Compound & Space group & System & Method & Result \\
\hline
WSe6ICl6 & P-1 & - & SOGGA & density of states within about 0.4 eV of the Fermi level 0.555 states/eV per atom \\
ZrWO4(110) surface & I41/amd & 3.5 Å thick film & r2SCAN & surface energy 0.9 J/m2 \\
Cd2SSe & I212121 & - & LDA & calculated widest gap near the Fermi level 0.485 eV; calculated gap between filled and empty levels 0.485 eV \\
Cd2HgC3N6 & C2/m & - & GLLB-SC & calculated band gap 2.5 eV \\